Simulation summary

Task: estimate the r2SCAN result for BiSc2Te [R-3m, no. 166].
Answer: bulk elastic modulus 64 GPa

Q: What does r2SCAN give for Zn3CdO4 [Pmn21, no. 31]?
A: The crystal density is 6.03 g cm⁻³, the energy relative to competing phases is 24 meV per atom and the cohesive energy of the solid is 3.60 eV atom⁻¹.

Task: estimate the r2SCAN+rVV10 result for Ag3AsTe2S2 [C2, no. 5].
Answer: enthalpy of formation -0.05 eV atom⁻¹

Task: estimate the r2SCAN+U result for LiVSiO4 [Cmcm].
Answer: enthalpy of formation -2.77 eV atom⁻¹

Task: estimate the r2SCAN+rVV10 result for a neutral Se vacancy defect in HgTb6Se4 [Cmcm, no. 63] (under selenium-rich conditions).
Answer: E_form 4.52 eV

Q: What does r2SCAN+rVV10 give for BeHgTe2 [I-42d, no. 122]?
A: The enthalpy of formation is -0.30 eV atom⁻¹.

Q: What does the study of a defect (r2SCAN+rVV10, along one configuration coordinate) give for Ni on Sb's site in ScSb3Te6 [R-3m]?
A: The full width at half maximum of the defect emission at 300 K is 0.36 eV and the HR factor of the defect is 49.2.

Q: What does r2SCAN+U give for MoW12Sc11O48 [P2/m, no. 10] (remark: the magnetic order is undecided)?
A: The max. atomic moment is 1.72 Bohr magnetons, the saturation magnetization is 0.21 T and the energy of the lowest non-ferromagnetic order relative to the ferromagnetic state is 0.0 meV per magnetic atom.

Q: What does RPBE give for the (101) face of AlZr4Si [I422, no. 97]?
A: The DFT-RPBE adsorption energy Ead of molecularly adsorbed N2 is -2.53 eV.

Q: What does r2SCAN give for the (201) surface of ZrPdSn [Pnma]?
A: The E_surf is 1.63 J m-2.

Task: estimate the r2SCAN+U+rVV10 result for the (011) face of Ni(NO3)2·2H2O [P21/c, no. 14].
Answer: E_surf 0.41 J m-2

Task: estimate the HSE06 result for Ag3NSeO3 [R3c, no. 161].
Answer: theoretical smallest valence-to-conduction band separation at the same k-point 2.01 eV and theoretical Eg (with SOC) 1.84 eV